HfPt5Zn2 (space group I4/mmm); DFT (r2SCAN); average volume of hafnium atoms by Bader partitioning: 11.4 Å3; average volume of platinum atoms by Bader partitioning: 17.9 Å3; average volume of zinc atoms by Bader partitioning: 10.2 Å3
ZrAl2Si (space group I-4m2); DFT (r2SCAN); Im ε_inter at ħω = 3 eV: 37; Im ε_inter at ħω = 5 eV: 13